Simulation summary

Sr3PbTe4 in P4/mmm, neutral Pb vacancy, 32-atom cell, from the pure elements by WC (remark: doubtful: it includes the strain energy of another functional's geometry) -> formation enthalpy 2.82 eV
tetragonal Sr2TiPtO6 in I4/m, #87, (1 0 0) surface plane, 8.2 Å film by DFT (r2SCAN) -> electron affinity (EA) 5.30 eV
GaAl4N2As3 in R3m, (11-20) surface, 7.3 Å film by HISS (remark: doubtful: the cells may differ in a second way, such as a distortion that only some of them made, so their differences needn't come from the stated change) -> calculated minimum direct energy gap 2.450 eV
triclinic CuAg3Hg2Si2S8 in P1, #1 by GW (G₀W₀@PBE) -> calculated band gap 1.18 eV